DFT results

PBE0-D3(BJ)//ωB97X-D3(BJ) predicts that the gas-phase dissociative ionization e⁻ + InMe2(Me-amd) → InMe(Me-amd)⁺ + CH3 + 2 e⁻ (Me-amd: N,N'-dimethylacetamidinato) (remark: not checked against measurements) has a thermochemical threshold energy at 0 K of 8.08 eV.